1. bare TiN(100), reaction Ru(tmm)(CO)3 → Ru(tmm)(CO)2* + CO* (Ru(tmm)(CO)3 = tricarbonyl(trimethylenemethane)ruthenium) at a full inhibitor layer of aniline (bound by aniline → C6H6N* + ½ H2; 4.5 per nm²), less one molecule per cell,, 1.78 nm² cell: r2SCAN+rVV10 (remark: not checked against measurements) reaction energy (from the separated reactants to the adsorbed products) 0.11 eV
2. glassy HfO2, one Ar atom, in the ring of 5 Hf and 5 O forming one cell's limiting constriction, whose centre lies 1.43 Å from the nearest atom of the undistorted network, shortest contact 2.46 Å for Ar···O: rev-vdW-DF2 on r2SCAN+rVV10 geometries (remark: not checked against measurements; a learned potential made the glass; bonds of the glass change) barrier to permeation (highest point of the easiest path through the glass, relative to the free gas) 5.09 eV, barrier to diffusion (highest point of the easiest path through the glass, relative to the lowest site) 4.16 eV
3. interstitial Rh in a-SiN:H with 20 at.% H, defect charge +1, EF at mid-gap, mean over cells (lowest-energy site in each): DD-PBE0 on r2SCAN geometries (remark: not checked against measurements; the glass is a bond-switching model; the glass settled further in some cells) solution energy (against a free Rh atom) -3.05 eV
4. a-InGaZnO (In:Ga:Zn = 2:1:3), Ga atom (bonded to 5 O; 2.45 Å from the defect) at interstitial H (charge -1; as a hydroxyl; nearest metals Ga at 2.4 Å, Zn at 2.5 Å, Zn at 2.5 Å, In at 2.5 Å and Zn at 2.6 Å): HSE06 on r2SCAN geometries (remark: such values missed their lab check; a learned potential made the glass; it may ionize in a larger cell; metals trap two of the electrons, and in HSE06 such forms are almost never as stable as charge +1; includes a lasting rearrangement of the glass) quadrupole coupling C_Q of ⁷¹Ga -25.5 MHz
5. extra H atom at an interstitial site in an W(110)/a-Al2O3/W(110) sandwich, 8.7 Å from the electrode's outer plane at interface 1, in the amorphous Al2O3, 8.8×10¹³ per cm²: DFT (r2SCAN) (remark: one site in one model; unstable Bader basins) number of Bader electrons that the electrode gains from the defect -0.43, Bader charge of the H atom -0.80 e
6. Si2N2O (space group Cmc21), B on Si's site next to interstitial H, charge +1, spin 1/2, about C1 symmetry: PBEsol on HSE06 geometries net spin on all the B atoms -0.01 electrons, net spin on all the H atoms 0.00 electrons, net spin on all the N atoms 0.86 electrons, net spin on all the O atoms 0.14 electrons, net spin on all the Si atoms 0.00 electrons
7. α-germanium, vacancy–O complex (Va_Ge–O_i), at the measured lattice, charge -1, spin 1/2, about Cs symmetry, nucleus: Ge with 4 Ge at 2.47 to 2.55 Å, 2.55 Å from the atom with the most spin: hybrid DFT (HSE06) (remark: probably depends on the cell's size; sensitive to the k-mesh; the isotropic part lacks core polarization) principal ⁷³Ge hyperfine value (smallest in size) -31.5 MHz, principal ⁷³Ge hyperfine value (middle in size) -32.6 MHz, principal ⁷³Ge hyperfine value (largest in size) -38.0 MHz
8. amorphous SiO2 with 4.1 OH per nm², carrying the product of O-H* + RuCpEt(CO)2 → O-Ru(C5H5)(CO)2* + C2H6, reaction Ru(C5H5)(CO)2* + H2 → RuH(C5H5)(CO)2* + H* (with that H on an atom that held the fragment, and then RuC7H6O2 leaves to the gas), cell footprint 1.45 nm²: HSE06-D3(BJ)//r2SCAN+rVV10 (remark: not checked against measurements; one patch of a glass that a learned potential made; the precursor's own reaction is doubtful; the slab has a lower form) activation barrier (from the adsorbed state) 1.19 eV, transition-state energy (relative to the separated reactants) 1.08 eV, reaction energy (from the separated reactants to the adsorbed products) -0.78 eV, reaction energy (from the separated reactants to the separated products) 0.24 eV, desorption energy of the gaseous product 1.02 eV
9. amorphous InGaZnO4 with 6.9 OH per 100 Å² of surface, reaction [C4H9S]* + MoO2Cl2 → Cl* + [C4H9S]MoO2Cl at a full inhibitor layer of butanethiol (bound by BuSH + OH* → C4H9S* + H2O; 5.2 per nm²), cell footprint 1.16 nm²: HSE06-D3(BJ)//r2SCAN+rVV10 (remark: not checked against measurements; one patch of a glass that a learned potential made; the slab has a lower form) reaction energy (from the separated reactants to the adsorbed products) -0.81 eV, reaction energy (from the separated reactants to the separated products) 0.17 eV
10. N on O's site in amorphous In-Ga-Zn oxide (In:Ga:Zn = 2:3:1), at an O site originally bonded to Ga at 1.86 Å, Zn at 2.05 Å, In at 2.10 Å, In at 2.30 Å, Fermi level at the conduction band minimum, against ½N2 and ½O2: hybrid DFT (HSE06) (remark: a learned potential made the glass; not checked against measurements, and a related check on crystals missed; one site in one model) formation energy (charge +1) 5.29 eV, formation energy (charge -1) 3.71 eV
11. CH3CHC(O)CHCHCCH* → CH2CHC(O)CHCHCCH* + H* on Mo(110): optB88-vdW//rev-vdW-DF2 (remark: not checked against measurements) reaction energy (each species adsorbed separately) -0.54 eV
12. the aqueous half-reaction [Co(C2H8N2)(H2O)4]³⁺ + e⁻ ⇌ [Co(C2H8N2)(H2O)4]²⁺, ligand, in any protonation state: ethylenediamine: ωB97M-V/SMD//B3LYP-D4 with no outer waters and a literature proton hydration energy (remark: this method missed its lab check; the method's mean absolute error on like measurements is 0.49 V) standard reduction potential vs SHE 1.92 V
13. amorphous Al2O3 with 7.2 OH per 100 Å² of surface, reaction [C6H13S]* + MoCl5 → Cl* + [C6H13S]MoCl4 at a full inhibitor layer of hexanethiol (bound by HexSH + OH* → C6H13S* + H2O; 4.5 per nm²), less one molecule per cell,, 1.11 nm² supercell, gas pressure 10 Pa: transition-state theory on rev-vdW-DF2//r2SCAN+rVV10 (remark: not checked against measurements; a higher saddle may lie on the way; from a constrained structure, not a true saddle; in the adsorbed product the ligand only bridges to the surface; one patch of a glass that a learned potential made; the products lie above the transition state; the separated products may be too high; the slab has a lower form; the top may be a constrained point on the way into the layer; with estimated vibrations) log10 of the net rate per site in s⁻¹, ignoring competing reactions (250 °C) 2.2, log10 of the net rate per site in s⁻¹, ignoring competing reactions (400 °C) 1.2, log10 of the net rate per site in s⁻¹, ignoring competing reactions (550 °C) 0.6
14. Ni at the Σ5 (310)[001] symmetric tilt grain boundary in fcc Rh, one solute atom per 0.91 nm²: DFT (r2SCAN) (remark: not checked against measurements) free-surface segregation energy from a substitutional site in bulk Rh (negative if bound) (solute at its most stable site on either fracture surface) -0.41 eV
15. wurtzite zinc(II) oxide (space group P6_3mc), vacant O site, total magnetic moment 0 μB for q = +2 and 1 μB for q = +1: DD-r2SCAN (remark: one charge is never the lowest (negative U); from an extrapolated curve; such values missed their lab check) relaxation energy (charge +1, from the geometry of charge +2) 1.09 eV, Huang Rhys factor (charge +1, from the geometry of charge +2) 59
16. 6L WS2 (AbA/BcB/CaC/AbA/BcB/CaC), stacking notation starts at the bottom, capitals mark anions: r2SCAN+rVV10 lattice constant (fixed at the lone layer's) 3.173 Å, electrostatic potential step (vacuum above minus below) -273.2 mV, out-of-plane 2D polarization (positive upward) -2.419 pC/m
17. β-Ga2O3 (space group C2/m), P on O's site, charge -1, on the O site with 3 Ga at 1.84 to 1.94 Å, atom: Ga with 3 O at 1.85 to 1.88 Å and 1 P at 2.19 Å, 2.2 Å from the defect: DFT (r2SCAN) Bader charge of Ga (ground state) 1.59 e, change in the Bader charge of Ga (from the perfect crystal) -0.32 e
18. Ti5Si3 (space group P63/mcm), off-center O on Si's site: LAK + defect scattering theory (remark: not checked against measurements; only the initial slope, as a whole at.% may add far less) residual resistivity in the dilute limit (averaged over directions) 52.6 μΩ cm per at.%
19. hfac* → CF3C(O)CC(CF3)O* + H* on the Cu(111) surface, hfac: hexafluoroacetylacetonate: optB88-vdW//rev-vdW-DF2 (remark: not checked against measurements) reaction energy (each species adsorbed separately) 0.46 eV
20. monolayer puckered SnS (free-standing) containing P_S: rev-vdW-DF2 most stable charge with Fermi level in mid gap -1 e
21. gas-phase ion-pair formation e⁻ + Mg(OMe)2 → Mg(OMe)⁺ + OCH3⁻ + e⁻: ωB97M-V//ωB97X-D3(BJ) (remark: not checked against measurements) thermochemical threshold energy at 0 K 9.87 eV
22. single gas-phase pair of neutral Nb and Ba atoms, μ < 0 if Ba is δ−, lowest-energy electronic solution found: scalar-relativistic r2SCAN dipole moment (2.4 Å apart) 4.10 D, dipole moment (2.6 Å apart) 2.24 D
23. zinc-blende GaP (space group F-43m), vacancy on P's site, charge +3, no free-carrier scattering, 1e20 defects/cm³: HSE06 (partly with r2SCAN force constants) + T-matrix and Boltzmann transport (remark: the same calculation in r2SCAN missed its lab check on dopants that give free carriers; the defect's scattering is probably a little low; a lower structure may have been missed; this charge state may not be the stable one) reduction of the lattice thermal conductivity at 300 K 75 %, added thermal resistivity at 300 K 26 m K/kW
24. SiMe3Cl adsorbed on GaN(0001), with OH on three in four of the top Ga atoms and H2O on the rest, non-dissociative adsorption, θ = 0.95 nm⁻²: r2SCAN+rVV10 (remark: not checked against measurements; the slab has an unscreened polarization field; the surface is metastable, as it has a lower form; at best metastable, as a reacted form is lower in r2SCAN+rVV10) adsorption energy (negative if bound) -0.45 eV
25. cobalt disilicide (space group Fm-3m), fluorite lattice, stretched by the same strain in all directions in the (100) plane, thickness free to change: DFT (PBEsol) (remark: not checked against measurements; in r2SCAN an instability sets in before the peak) ideal biaxial strength (first peak of the true stress) 32.7 GPa, engineering biaxial strain at the peak stress 24 %
26. the gas-phase reaction Ru(C2H5)Cp(CO)2 + Si(OH)(NH2)3 → Ru(OSi(NH2)3)(C2H5)(CO)2 + CpH, second reactant: a molecular model of a silanol on nitride; surface modeled: silicon nitride: r2SCAN-D4//ωB97X-D3(BJ) (remark: not checked against measurements; the saddle lies below the separated products; another of the model's groups binds in the highest saddle, which may lie too low; part of the path wasn't followed, so the barrier may be higher) activation enthalpy at 298 K (from separated reactants, singlet path) 48.1 kJ/mol
27. gas-phase ion-pair formation e⁻ + GaH2(SiMe3) → GaH(SiMe3)⁺ + H⁻ + e⁻: r2SCAN-D4//ωB97X-D3(BJ) (remark: not checked against measurements) thermochemical threshold energy at 0 K 8.49 eV
28. pristine MgO (100) facet, C atom (in C5H7O2; bonded to H and 2 C) of reacted acetylacetone (enol) (split into C5H7O2 (on Mg) and H (on O)), adsorption density 0.71 nm⁻²: r2SCAN ΔSCF on r2SCAN+rVV10 geometries (remark: not checked against measurements; other products may be lower) core-level C 1s binding-energy shift (relative to C bonded to H and 2 C in gaseous Hacac) -1.78 eV, initial-state part of the C 1s shift (relative to C bonded to H and 2 C in gaseous Hacac) -0.82 eV, final-state (screening) part of the C 1s shift (relative to C bonded to H and 2 C in gaseous Hacac) -0.96 eV
29. reaction OH* → H* + O* on Si-terminated tetragonal MoSi2(112) precovered with 14.5 O per nm², 1.24 nm² of surface per periodic cell: harmonic transition-state theory on r2SCAN+rVV10//rev-vdW-DF2 (remark: the same calculation in rev-vdW-DF2 missed its lab check on clean surfaces' barriers; the surface itself rearranges; the layer rearranges into a lower form than its reference; the layer has a lower arrangement that the search missed; counts from the reactant's rearranged layer; the top may be too high, as its layer is in a higher form than the reactant's; may include a further rebuilding of the surface) log10 of the forward rate constant in s⁻¹ (200 °C) 2.2, log10 of the forward rate constant in s⁻¹ (300 °C) 4.0, log10 of the forward rate constant in s⁻¹ (400 °C) 5.2
30. a-InGaZnO (In:Ga:Zn = 1:2:1), Zn atom (bonded to 4 O; 3.40 Å from the defect) at an O vacancy (charge +2; the missing O was bonded to 3 Ga; nearest metals Ga at 2.5 Å, Ga at 2.7 Å, Ga at 3.3 Å, Zn at 3.3 Å and Zn at 3.4 Å): DFT (r2SCAN) (remark: such values missed their lab check; a learned potential made the glass; includes a lasting rearrangement of the glass) quadrupole coupling C_Q of ⁶⁷Zn -30.6 MHz, field-gradient asymmetry η 0.30
31. near-interfacial (V_O + 2 H) defect in the a-Al2O3/bixbyite In2O3(001) heterostructure, distance from interface 1 into the amorphous Al2O3: 0.1 Å: hybrid DFT (HSE06) (remark: one site in one model; includes a wider rearrangement of the stack; not checked against measurements) binding energy (positive if bound) relative to 2 free H atoms (charge +1 before and after) 1.94 eV, binding energy (positive if bound) relative to 2 free H atoms (charge 0 before and after) 3.31 eV
32. zinc blende boron nitride, boron–nitrogen divacancy (Va_B–Va_N), charge +2, spin 1, about C3v symmetry, nucleus: N with 4 B at 1.56 to 1.58 Å, 2.47 Å from the atom with the most spin, mean of 6 alike: hybrid DFT (HSE06) isotropic ¹⁴N hyperfine coupling a 2.89 MHz, axial ¹⁴N hyperfine coupling b (A∥ = a + 2b) 1.13 MHz, quadrupole coupling eQVzz/h of ¹⁴N 0.28 MHz, field-gradient asymmetry η 0.12, net spin on the atom (in its Voronoi cell) 0.034 electrons, net s spin on the atom (in its PAW sphere) 0.002 electrons